We ran scalar-relativistic CCSD(T) on the Mn + Pd system (two neutral atoms in free space) (lowest-energy state found, with respect to the isolated atoms) (remark: not checked against measurements; less sure, as one determinant describes the pair poorly) and found that its interaction energy at a separation of 1.6 Å is 6.551 eV.
We ran scalar-relativistic LDA on the V + Sr system (two neutral atoms in free space) (lowest-energy state found, with respect to the isolated atoms) (remark: not checked against measurements) and found that its interaction energy at a separation of 2 Å is 0.228 eV, its interaction energy at a separation of 2.2 Å is -0.689 eV, its interaction energy at a separation of 2.4 Å is -1.076 eV and its interaction energy at a separation of 2.6 Å is -1.175 eV.
We ran scalar-relativistic PBE0 on an isolated pair of neutral Co and Br atoms (lowest electronic state found, relative to the separate atoms) (remark: not checked against measurements) and found that its interaction energy at a separation of 1.2 Å is 38.67 eV, its interaction energy at a separation of 1.3 Å is 23.52 eV, its interaction energy at a separation of 1.4 Å is 13.80 eV, its interaction energy at a separation of 1.5 Å is 7.491 eV, its interaction energy at a separation of 1.6 Å is 3.269 eV and its interaction energy at a separation of 1.8 Å is -1.176 eV.
When the Ar + Os system (two neutral atoms in free space) (lowest-energy state found, with respect to the isolated atoms) is calculated with scalar-relativistic ωB97M-V (remark: not checked against measurements), the interaction energy at a separation of 0.7 Å is 606.2 eV, the interaction energy at a separation of 0.8 Å is 366.3 eV and the interaction energy at a separation of 0.9 Å is 225.0 eV.
We ran scalar-relativistic Hartree-Fock on an isolated pair of neutral C and V atoms (lowest electronic state found, relative to the separate atoms) (remark: not checked against measurements) and found that its interaction energy at a separation of 0.8 Å is 59.71 eV, its interaction energy at a separation of 0.9 Å is 33.63 eV, its interaction energy at a separation of 1 Å is 19.52 eV, its interaction energy at a separation of 1.1 Å is 11.23 eV, its interaction energy at a separation of 1.2 Å is 6.595 eV and its interaction energy at a separation of 1.3 Å is 4.035 eV.
When the Na + Cr system (two neutral atoms in free space) (lowest-energy state found, with respect to the isolated atoms) is calculated with scalar-relativistic MP2 (remark: not checked against measurements), the interaction energy at a separation of 1 Å is 57.35 eV, the interaction energy at a separation of 1.1 Å is 37.60 eV, the interaction energy at a separation of 1.2 Å is 24.79 eV, the interaction energy at a separation of 1.3 Å is 16.30 eV, the interaction energy at a separation of 1.4 Å is 10.92 eV and the interaction energy at a separation of 1.5 Å is 7.453 eV.
We ran scalar-relativistic MP2 on an isolated pair of neutral Ca and Kr atoms (lowest electronic state found, relative to the separate atoms) (remark: not checked against measurements; less sure, as one determinant describes the pair poorly) and found that its interaction energy at a separation of 1.1 Å is 96.90 eV.
When the Na + Cu system (two neutral atoms in free space) (lowest-energy state found, with respect to the isolated atoms) is calculated with scalar-relativistic r2SCAN (remark: not checked against measurements), the interaction energy at a separation of 1 Å is 48.98 eV, the interaction energy at a separation of 1.1 Å is 29.75 eV, the interaction energy at a separation of 1.2 Å is 18.29 eV, the interaction energy at a separation of 1.3 Å is 11.34 eV, the interaction energy at a separation of 1.4 Å is 7.018 eV and the interaction energy at a separation of 1.5 Å is 4.234 eV.
We ran scalar-relativistic r2SCAN on an isolated pair of neutral He and Zn atoms (lowest electronic state found, relative to the separate atoms) (remark: not checked against measurements) and found that its interaction energy at a separation of 0.6 Å is 79.61 eV, its interaction energy at a separation of 0.7 Å is 48.77 eV, its interaction energy at a separation of 0.8 Å is 30.30 eV, its interaction energy at a separation of 0.9 Å is 19.14 eV, its interaction energy at a separation of 1 Å is 12.38 eV and its interaction energy at a separation of 1.1 Å is 8.259 eV.
We ran scalar-relativistic LDA on the Be + S system (two neutral atoms in free space) (lowest-energy state found, with respect to the isolated atoms) (remark: not checked against measurements) and found that its interaction energy at a separation of 0.3 Å is 726.7 eV, its interaction energy at a separation of 0.35 Å is 512.2 eV, its interaction energy at a separation of 0.4 Å is 366.8 eV, its interaction energy at a separation of 0.45 Å is 267.0 eV, its interaction energy at a separation of 0.5 Å is 197.8 eV and its interaction energy at a separation of 0.6 Å is 114.9 eV.
When the C + Br system (two neutral atoms in free space) (lowest-energy state found, with respect to the isolated atoms) is calculated with scalar-relativistic CCSD(T) (remark: not checked against measurements), the interaction energy at a separation of 1.5 Å is -1.564 eV and the interaction energy at a separation of 1.6 Å is -2.706 eV.
We ran scalar-relativistic r2SCAN on an isolated pair of neutral Li and Fe atoms (lowest electronic state found, relative to the separate atoms) (remark: not checked against measurements) and found that its interaction energy at a separation of 0.3 Å is 705.3 eV, its interaction energy at a separation of 0.35 Å is 476.6 eV, its interaction energy at a separation of 0.4 Å is 334.3 eV, its interaction energy at a separation of 0.45 Å is 242.4 eV, its interaction energy at a separation of 0.5 Å is 180.5 eV and its interaction energy at a separation of 0.6 Å is 104.9 eV.
When the Ru + Cs system (two neutral atoms in free space) (lowest-energy state found, with respect to the isolated atoms) is calculated with scalar-relativistic LDA (remark: not checked against measurements), the interaction energy at a separation of 0.8 Å is 658.9 eV, the interaction energy at a separation of 0.9 Å is 417.5 eV, the interaction energy at a separation of 1 Å is 266.6 eV, the interaction energy at a separation of 1.1 Å is 169.3 eV, the interaction energy at a separation of 1.2 Å is 108.0 eV and the interaction energy at a separation of 1.3 Å is 68.79 eV.
When an isolated pair of neutral Xe and Ta atoms (lowest electronic state found, relative to the separate atoms) is calculated with scalar-relativistic ωB97M-V (remark: not checked against measurements), the interaction energy at a separation of 0.9 Å is 488.2 eV, the interaction energy at a separation of 1 Å is 316.3 eV and the interaction energy at a separation of 1.1 Å is 209.2 eV.
We ran scalar-relativistic PBE0 on the Ti + W system (two neutral atoms in free space) (lowest-energy state found, with respect to the isolated atoms) (remark: not checked against measurements) and found that its interaction energy at a separation of 0.7 Å is 639.9 eV, its interaction energy at a separation of 0.8 Å is 365.8 eV and its interaction energy at a separation of 0.9 Å is 212.4 eV.
We ran scalar-relativistic r2SCAN on the Cd + Cs system (two neutral atoms in free space) (lowest-energy state found, with respect to the isolated atoms) (remark: not checked against measurements) and found that its interaction energy at a separation of 3.75 Å is -0.081 eV.